monoclinic dirubidium molybdate (space group C2/m, monoclinic)
functional: r2SCAN meta-GGA
Fröhlich coupling constant α for electrons: 8.85
hole polaron coupling constant (Froehlich alpha): 11.2
average energy of the polar longitudinal-optic modes: 27 meV

Be3ClLi4O12P3 sodalite
functional: r2SCAN meta-GGA
ion-clamped dielectric constant: 2.41
ε0 − ε∞: 2.62
optical refractive index: 1.55
double refraction: 0.000
electronic zero-frequency reflectivity R(0): 0.047
electronic dipole polarizability: 19.7 Å³ per formula unit

ε-dititanium nitride (space group P4_2/mnm, tetragonal)
functional: r2SCAN meta-GGA
temperature coefficient of resistivity at 300 K: 0.45 % per K
77 K resistivity: 1.5 micro-ohm cm
ρ_wire (8 nm, 300 K, best of three axes): 18 micro-ohm cm
300 K current-weighted mean free path of conduction electrons: 5.9 nm
Drude lifetime τD at T = 300 K: 14 fs
Wiedemann–Franz electronic thermal conductivity at 300 K: 32 W m⁻¹ K⁻¹

monoclinic calcium metagermanate (space group C2/c, monoclinic), 300 K
functional: r2SCAN meta-GGA
lattice thermal conductivity: 4.9 W m⁻¹ K⁻¹
lattice contribution to thermal conductivity in the isotopically pure limit: 4.9 W m⁻¹ K⁻¹
phonon thermal conductivity for a grain size of 100 nm: 3.7 W m⁻¹ K⁻¹
thermal diffusivity due to phonons: 2.1 mm²/s
CV/V: 2.33 MJ/(m³ K)
heat-capacity-weighted anharmonic linewidth-to-frequency ratio in percent: 1.9